Simulation summary

At the r2SCAN+rVV10 level, a surface Cu atom (bonded to 9 Cu, and to Al of the adsorbate; level with the adsorbate-free surface's top heavy atom) beside reacted AlH3(NEtMe2) (split into C4H13AlN (on Cu) and H (on Cu)) on bare (111)-oriented copper surface (1.14 nm⁻² coverage) (remark: other products may be lower) shows a shortest bond length Cu-Cu of 2.48 Å, a longest bond length Cu-Cu of 2.58 Å and a bond length Cu-Al (to the adsorbate) of 2.76 Å.
At the PBE0-D3(BJ)//ωB97X-D3(BJ) level, MoH₄ → MoH₃ + H (gas phase) (remark: not checked against measurements) shows a bond dissociation energy at 0 K of 2.35 eV.
At the r2SCAN with semicore states level, an In atom (bonded to 5 O at 2.05 to 2.22 Å) in amorphous phase of InGaZnO₄ (270 K/ps quench) (undefected host, quenched structure no. 8) (remark: such values missed their lab check, which had only other elements; a learned potential made the glass) shows a quadrupole coupling C_Q of ¹¹⁵In of 297 MHz.
At the r2SCAN-D4//ωB97X-D3(BJ) level, gaseous ZrI⁻ (triplet, anion of: zirconium monoiodide) (remark: the singlet is spin-contaminated, so the true gap is probably about twice this) shows an electronic energy of the singlet relative to the triplet of 0.23 eV.
According to PBE0-D3(BJ)//ωB97X-D3(BJ), the gas-phase dissociative ionization e⁻ + Ti(NMe2)2 → Ti(NMe2) + NMe2⁺ + 2 e⁻ (remark: not checked against measurements; a ground state's spin is unsure; the ion is taken intact, though it has a lower isomer) has a thermochemical threshold energy at 0 K of 12.12 eV.
According to PBE0-D3(BJ), the gas-phase reaction SiH2Cl2 + HF → SiHFCl2 + H2 has a reaction enthalpy at 298 K of -120.5 kJ/mol and a reaction entropy at 298 K and 1 bar of -19 J/(mol K).
According to LAK on r2SCAN geometries, an O atom (neighbours Ga at 1.88 Å (which has 4 O), Zn at 1.95 Å (3 O), Zn at 2.10 Å (5 O), In at 2.14 Å (5 O); 2.62 Å from the defect) at an O vacancy (charge +1; the missing O was bonded to 1 In, 1 Ga and 2 Zn; nearest metals Zn at 1.8 Å, Zn at 1.8 Å, In at 2.6 Å, Ga at 2.9 Å and Zn at 3.5 Å) in amorphous In-Ga-Zn oxide (In:Ga:Zn = 5:1:6) (remark: not checked against measurements; a learned potential made the glass; it may ionize in a larger cell; this form is never the stable one in HSE06) has an isotropic ¹⁷O hyperfine coupling of -56.3 MHz, a principal ¹⁷O hyperfine value (smallest in size) of -49.0 MHz, a principal ¹⁷O hyperfine value (middle in size) of -49.1 MHz and a principal ¹⁷O hyperfine value (largest in size) of -70.7 MHz.
At the DFT-r2SCAN level, a vacancy of O next to a vacancy of O in ZrSiO4 [I41/amd] (charge 0, atom: Zr with 6 O at 2.12 to 2.32 Å, 2.2 Å from the defect) (remark: the vacancy's electrons may be shared out unevenly) shows a Bader charge of Zr (ground state) of 2.44 e and a change in the Bader charge of Zr (from the perfect crystal) of -0.31 e.
At the HSE06 on r2SCAN geometries level, an In atom (neighbours O at 2.08, 2.15, 2.16, 2.22 and 2.25 Å; nearest metal In at 3.00 Å; 2.14 Å from the defect) at an O vacancy (charge +1; the missing O was bonded to 3 In; nearest metals In at 2.1 Å, In at 2.1 Å, In at 2.5 Å, Zn at 2.9 Å and In at 3.3 Å) in a-InGaZnO (In:Ga:Zn = 4:2:3) (remark: not checked against measurements; a learned potential made the glass; it may ionize in a larger cell; this method's Ga and In couplings were 30 to 70% too small in two measured radicals; the isotropic part lacks core polarization; this form is never the stable one in HSE06) shows an isotropic ¹¹⁵In hyperfine coupling of 1071 MHz, a principal ¹¹⁵In hyperfine value (smallest in size) of 1028 MHz, a principal ¹¹⁵In hyperfine value (middle in size) of 1032 MHz and a principal ¹¹⁵In hyperfine value (largest in size) of 1154 MHz.
At the ωB97M-V//ωB97X-D3(BJ) level, the gas-phase dissociation Ge(OEt)2 → Ge(OEt) + OEt (remark: not checked against measurements; a structure keeps a stray imaginary mode) shows a bond dissociation energy at 0 K of 3.88 eV.
According to ωB97X-D3(BJ), gaseous V(CF3)Cl3⁻ (triplet, anion of: trichloro(trifluoromethyl)vanadium) has a V-C distance of 2.099 Å, a V-Cl distance (center to ligand) of 2.233 Å, a C-V-Cl angle of 105 degrees and a Cl-V-Cl angle of 113 degrees.
According to ωB97X-D3(BJ), an intermediate of the gas-phase oxidative addition Rh(acac) + SiH2Cl2 → Rh(SiH2Cl)(acac)Cl (triplet, with both the old and the new bonds, off the path; acac: acetylacetonate) (remark: a ground state's spin is unsure) has an entropy at 298 K and 1 bar relative to the separated reactants of -164.2 J/(mol K).
According to scalar-relativistic CCSD(T), a neutral C atom interacting with a neutral Kr atom in vacuum (lowest-energy state found, with respect to the isolated atoms) (remark: not checked against measurements) has an interaction energy (1.5 Å apart) of 4.725 eV, an interaction energy (1.6 Å apart) of 3.139 eV, an interaction energy (1.8 Å apart) of 1.431 eV, an interaction energy (2 Å apart) of 0.659 eV, an interaction energy (2.2 Å apart) of 0.291 eV and an interaction energy (2.4 Å apart) of 0.112 eV.
According to r2SCAN-D4//ωB97X-D3(BJ), the gas-phase dissociative ionization e⁻ + GaMe2(AsH3) → GaMe2 + AsH3⁺ + 2 e⁻ (remark: not checked against measurements) has a thermochemical threshold energy at 0 K of 10.00 eV.
According to transition-state theory on rev-vdW-DF2//r2SCAN+rVV10, the reaction [C2H5O]* + Ru(tmm)(CO)3 → [C2H5O]Ru(tmm)(CO)2* + CO (Ru(tmm)(CO)3 = tricarbonyl(trimethylenemethane)ruthenium) at a full inhibitor layer of ethanol (bound by EtOH + OH* → C2H5O* + H2O; 5.4 per nm²), less one molecule per cell, on amorphous Al2O3 with 7.2 OH per nm² (1.11 nm² cell, gas at 10 Pa) (remark: not checked against measurements; a spectator ligand has slipped on or left its metal; from a constrained structure, not a true saddle; one patch of a glass that a learned potential made; the slab has a lower form; the true top may be higher; with estimated vibrations) has a Arrhenius activation energy of the reaction from the adsorbed state (250 °C) of 2.42 eV, a log10 of the rate constant of the reaction from the adsorbed state in s⁻¹ (250 °C) of -10.2 and a log10 of the reaction probability per collision (250 °C) of -22.4.
At the ωB97M-V//ωB97X-D3(BJ) level, the fragmentation of gaseous CHCl⁺ to CH⁺ and a neutral Cl atom (remark: not checked against measurements) shows a dissociation energy at 0 K of 5.62 eV.
At the optB88-vdW//r2SCAN+rVV10 level, the reaction O-H* + Hf(NMe2)4 → O-Hf(NMe2)3* + HNMe2 (Hf(NMe2)4 = tetrakis(dimethylamido)hafnium) at a full inhibitor layer of benzenethiol (bound by PhSH + OH* → C6H5S* + H2O; 4.2 per nm²) on a-HfO₂ slab with 6.7 surface OH per nm² (supercell area of 1.19 nm²) (remark: not checked against measurements; from a constrained structure, not a true saddle; one patch of a glass that a learned potential made) shows a transition-state energy (relative to the separated reactants) of 2.04 eV, an activation barrier (from the adsorbed state) of 3.04 eV and a shift of the transition-state energy by the inhibitor (inhibited less uninhibited surface, each at its best site) of 4.05 eV.
According to r2SCAN molecular dynamics, the recoil ejection of Cl from the surface of initially bare Si(100), with buckled dimers (p(2×2)), then modified (added HCl: 1.7 per nm²) (kick along the outward normal to the Cl atom, which has 1 Cl-Si bond to the surface and is outermost, 1.18 nm² cell at 0 K) (remark: this method missed its lab check on differences between elements' cohesive energies) has a threshold recoil energy of 4.94 eV and a ratio of the threshold recoil energy to the frozen-atom removal energy of 1.20.
According to DFT-PBEsol, Si-site Li in 4H-SiC [P6₃mc, No. 186] (polytype 4H, cubic (k) Si lattice site, charge state q = -3) has an on-site force constant of Li (softest direction) of 6.3 eV/Å², an on-site force constant of Li (intermediate direction) of 7.2 eV/Å² and an on-site force constant of Li (stiffest direction) of 7.2 eV/Å².
At the transition-state theory on optB88-vdW//r2SCAN+rVV10 level, the reaction HfCl4 → HfCl3* + Cl* at a full inhibitor layer of 1,2,4-triazole (bound by triazole → C2H3N3*; 2.7 per nm²) on bare W(110) (1.48 nm² cell, gas at 10 Pa) (remark: not checked against measurements; with estimated vibrations) shows a Arrhenius activation energy of the reaction from the adsorbed state (250 °C) of 0.11 eV, a log10 of the rate constant of the reaction from the adsorbed state in s⁻¹ (250 °C) of 12.0, a log10 of the reverse rate constant in s⁻¹ (250 °C) of 8.8 and a log10 of the forward rate per site in s⁻¹, ignoring the reverse reaction (250 °C) of 4.1.
At the r2SCAN+rVV10 level, the band of the symmetric Hf-Cl stretch of Cl bonded to Hf (one mode per cell) at the reacting site after the step HfCl4 → HfCl3* + Cl* on Al(111) with no preadsorbed species (simulation cell of 1.1 nm²) (remark: such values missed their lab check in r2SCAN+rVV10; the product may have lower forms) shows a harmonic wavenumber of 356 cm-1.
According to LAK on r2SCAN geometries, Nb-substituted SnO₂ (P42/mnm, Sn-site dopant fraction x = 6.25%, N_Nb = 1.7×10²¹ cm⁻³) (periodically repeated neutral dopants, lattice constants fixed at the undoped r2SCAN values, no SOC) (remark: not checked against measurements; dopant states pin the Fermi level, so the carrier count is an estimate) has a band velocity relative to the undoped band's (corrected for the array's band folding, conduction band, at the level that one electron per dopant would reach) of 0.97, a spectral weight kept by the unfolded band (conduction band, at the level that one electron per dopant would reach) of 92 %, a share of the band on Nb (conduction band, at the level that one electron per dopant would reach) of 1.2 % and a share of the band on the replaced atom before doping (conduction band, at the level that one electron per dopant would reach) of 3.4 %.
According to HSE06 on r2SCAN geometries, an O atom (bonded to 3 In and 1 Zn; 3.82 Å from the defect) at interstitial H (charge +1; as a hydroxyl; nearest metals Zn at 2.3 Å, Zn at 2.4 Å, In at 2.4 Å, Zn at 2.4 Å and In at 2.8 Å) in amorphous In-Zn oxide (In:Zn = 1:2) (remark: such values missed their lab check; a learned potential made the glass) has a quadrupole coupling C_Q of ¹⁷O of 1.88 MHz.
According to DFT-r2SCAN, a regular Zn-O bond near the interface of amorphous SiO2 on amorphous InGaZnO4 (0.6 Å into the amorphous SiO2 from interface 1, total charge 0, reaction: Zn-O + H2 → Zn-H + H-O) (remark: one path at one site in one model; not checked against measurements) has an energy of the initial state relative to the neutral site alone and H2 in the gas of -0.04 eV, an energy of the transition state relative to the neutral site alone and H2 in the gas of 2.39 eV and an energy of the final state relative to the neutral site alone and H2 in the gas of 2.08 eV.
At the transition-state theory with Eckart tunneling on PBE0-D3(BJ)//ωB97X-D3(BJ) level, the gas-phase ligand exchange SiCl4 + SiH2I2 → SiCl3I + SiH2ClI (remark: not checked against measurements) shows a log10 of the rate constant in cm³ molecule⁻¹ s⁻¹ (100 °C, high-pressure limit) of -38.3, a log10 of the rate constant in cm³ molecule⁻¹ s⁻¹ (200 °C, high-pressure limit) of -33.4, a log10 of the rate constant in cm³ molecule⁻¹ s⁻¹ (300 °C, high-pressure limit) of -30.1 and a log10 of the rate constant in cm³ molecule⁻¹ s⁻¹ (400 °C, high-pressure limit) of -27.8.
According to r2SCAN ΔSCF on r2SCAN+rVV10 geometries, an O atom (in O2; bonded to O, and to Si of the surface) of reacted O2 (turned into CH3O2 (with CH3 from the slab, on Si)) on amorphous SiO₂ surface with Si-CH₃ species at an areal density of 4.1 nm⁻² (0.69 nm⁻² coverage) (remark: not checked against measurements; one small patch, and a learned potential made the glass; other products may be lower) has a core-level O 1s binding-energy shift (relative to O bonded to 2 H in gaseous H2O) of -1.61 eV, an initial-state part of the O 1s shift (relative to O bonded to 2 H in gaseous H2O) of 1.18 eV and a final-state (screening) part of the O 1s shift (relative to O bonded to 2 H in gaseous H2O) of -2.79 eV.
According to ωB97M-V//ωB97X-D3(BJ), the gas-phase dissociation SiCl2(NHtBu)⁻ → SiCl2⁻ + NHtBu (remark: not checked against measurements) has a dissociation energy at 0 K of 3.68 eV.
According to transition-state theory on rev-vdW-DF2//r2SCAN+rVV10, the reaction Ti(NMe2)4 → C8H23N4Ti* + H* (by C-H scission; Ti(NMe2)4 = tetrakis(dimethylamido)titanium) on bare Co(0001) (0.84 nm² cell, gas at 10 Pa) (remark: this method missed its lab check on sticking probabilities; assumes that the H is carried off; crowded by its periodic images; with estimated vibrations) has a log10 of the net rate per site in s⁻¹, ignoring competing reactions (150 °C) of 4.2, a log10 of the net rate per site in s⁻¹, ignoring competing reactions (250 °C) of 4.2, a log10 of the net rate per site in s⁻¹, ignoring competing reactions (350 °C) of 4.1 and a log10 of the net rate per site in s⁻¹, ignoring competing reactions (450 °C) of 3.7.
According to r2SCAN on HSE06 geometries, As on C's site next to a vacancy of C in C [Fd-3m] (charge +1, spin 1, about D3d symmetry, nucleus: As with 6 C at 2.02 Å, part of the defect, 2.02 Å from the atom with the most spin) (remark: the isotropic part lacks core polarization; in a test radical the isotropic part was over 25% off the all-electron value) has an isotropic ⁷⁵As hyperfine coupling a of -180 MHz and an axial ⁷⁵As hyperfine coupling b (A∥ = a + 2b) of 3.06 MHz.
At the DFT-PBEsol level, a single Ru adatom on the Ru_0.75Ag_0.25 surface alloy on Ru(0001) (alloyed in the top layer only) (remark: the added element's arrangement is assumed) shows an energy change on exchange with a surface atom of -1.593 eV.
According to DFT-PBEsol, Al-doped rutile TiO₂ with 1 Al replacing Ti and 1 interstitial H per 8 formula units (minimum-energy arrangement among those tried, (110) film, biaxial in-plane strain = +2%, P1, ideal rutile coordinate system with a ≤ b) (remark: the same calculation in PBEsol on the r2SCAN+rVV10 structure missed its lab check) has an optical permittivity along a of 6.24, an optical permittivity along b of 6.29 and an optical permittivity along c of 7.23.
At the r2SCAN+rVV10 level, the reaction Ti-O + H2O → Ti-OH + H-O of one molecule with one Ti-O bond in glassy TiSi₂O₆ (at one 2.18 Å bond picked for a low transition state and for a low product, with the attacked Ti bonded to 6 O, and the leaving O to 3 Ti at angles of 92° and 98° to the bond, at the transition state) (remark: a learned potential made the glass; other bonds change too) shows a Bader charge of the attacked Ti of 2.33 e, a Bader charge of the leaving O of -1.17 e, a Bader charge of the molecule's O of -1.30 e and a Bader charge of the transferred H of 0.63 e.